Computed values

According to r2SCAN, CaCu4Au8 intermetallic (I4/mmm) has a density of states at the Fermi energy of 0.26 per eV per atom.